Simulation summary

diamond-cubic germanium, (V<sub>Ge</sub> + Sb<sub>Ge</sub>) complex, at the measured lattice, charge 0, spin 1/2, about Cs symmetry, nucleus: Ge with 3 Ge at 2.47 to 2.57 Å, 3.64 Å from the atom with the most spin, mean of 2 alike; PBEsol on HSE06 geometries (remark: another electronic state than HSE06's; the isotropic part lacks core polarization); isotropic ⁷³Ge hyperfine coupling a -11.7 MHz; axial ⁷³Ge hyperfine coupling b (A∥ = a + 2b) -1.32 MHz